Calculated properties

MgGeN$_{2}$ in P3m1 (uniaxially strained by -3% along [0001]) was studied in PBEsol, where its ΔE vs. the undeformed cell equals 8.641 meV atom⁻¹ and its applied uniaxial stress (σ > 0 for tension) equals -7.395 GPa. Ba4ZnCd in Cmmm (-1.5% biaxial strain in the (001) plane) was studied in PET-OMat-S (machine-learned potential), where its ΔE vs. the undeformed cell equals 1.941 meV atom⁻¹ and its half-trace of the in-plane stress tensor (compression negative) equals -0.470 GPa.